wurtzite AlN, Zn-Ti pair (Zn_Al–Ti_Al), charge +1, spin 1/2, about Cs symmetry, nucleus: N with 3 Al at 1.85 to 1.88 Å and 1 Zn at 1.95 Å, 3.29 Å from the atom with the most spin, mean of 2 alike
functional: PBEsol on HSE06 geometries
¹⁴N Fermi contact hyperfine constant: 1.90 MHz
¹⁴N dipolar HFCC A_dip (A∥ = A_iso + 2A_dip): 3.84 MHz
¹⁴N nuclear quadrupole coupling constant: 1.16 MHz
atomic spin population (Voronoi partitioning): 0.076 electrons

h-BN (P63/mmc), C-C pair (C_B–C_B), at the measured lattice, charge +1, spin 1/2, about C2v symmetry, nucleus: N with 2 C at 1.39 Å and 1 B at 1.52 Å, 1.39 Å from the atom with the most spin
functional: PBEsol on HSE06 geometries
¹⁴N Fermi contact hyperfine constant: -8.03 MHz
¹⁴N dipolar HFCC A_dip (A∥ = A_iso + 2A_dip): -1.28 MHz
¹⁴N nuclear quadrupole coupling constant: 2.31 MHz
atomic spin population (Voronoi partitioning): -0.007 electrons